Calculated properties

With rev-vdW-DF2, we obtain for adsorbed H2 on Mo(111) a change in zero-point energy upon adsorption of 0.09 eV, an adsorbate net charge from Bader charge analysis of -0.16 e, a ΔWF on adsorption, 1.2 nm² per adsorbate of -0.05 eV and a highest harmonic wavenumber of the adsorbate of 2717 cm⁻¹.
With rev-vdW-DF2, we obtain for Br adsorbed on the Al-terminated γ-TiAl(110) surface (remark: this method missed its lab check on binding energies) a G_ads (harmonic), 10 Pa, 200 °C of -2.15 eV, a G_ads (harmonic), 10 Pa, 300 °C of -1.95 eV and a G_ads (harmonic), 10 Pa, 400 °C of -1.75 eV.
Calculations on an O atom (bonded to C and Si, and to Si of the surface; O-C 1.43 Å, O-Si 1.85 Å, O-surface Si 1.87 Å) of intact adsorbed Si(nPr)(OMe)3 on dried amorphous SiO2 surface with strained, exposed Si and a free OH density of 1.4 nm⁻² (adsorbed at an areal density of 0.69/nm²) with r2SCAN on r2SCAN+rVV10 geometries (remark: one small patch, and a learned potential made the glass; the surface is metastable, as it has a lower form) yield a ground-state q_Bader(O) of -1.42 e, a Bader atomic charge q(O) in the core-hole final state, hole charge counted of -0.83 e and an extra electrons in the adsorbate's Bader volumes with the core hole relative to the ground state (overestimate of charge transfer) of 0.15.
Calculations on gaseous IrO2Cl2 (name: dichlorodioxoiridium) with ωB97M-V without VV10//ωB97X-D3(BJ) yield a dipole moment μ of 0.28 D.
With RPBE, we obtain for a single Cu adatom on 1 ML pseudomorphic Pt/Ru(0001) (remark: not checked against measurements; the added element's arrangement is assumed) a hopping barrier along the easiest diffusion direction of 0.115 eV.
Calculations on an ordered monolayer of the carboxylic acid C3H6O2 (R-COOH → RCOO* + H*, R = ethyl, H* on a surface anion) on clean α-Al2O3(0001) surface (5.11 molecules/nm², 1 per cell) with rev-vdW-DF2 yield an average number of bonds to the surface of 1 per molecule and a bond distance between the adsorbate O and the surface Al of 1.79 Å.
Calculations on the reaction CH2C(O)CHC(O)O* → CH2C(O)CHCO* + O* on Cu(111) with harmonic transition-state theory on RPBE//rev-vdW-DF2 yield a log10(k1/s⁻¹), forward step, T = 200 °C of 4.2, a log10(k1/s⁻¹), forward step, T = 300 °C of 5.9, a log10(k1/s⁻¹), forward step, T = 400 °C of 7.1 and a log10 of the reverse rate constant in s⁻¹ at 300 °C, per site at unit coverages of 9.8.
With PBEsol (partly with r2SCAN force constants) + T-matrix, we obtain for boron in an interstitial position (B_i) in diamond (C) (in the q = +1 charge state) (remark: not checked against measurements; from a small supercell, whose images affect the defect strongly) a phonon frequency at the scattering resonance of 7.3 THz.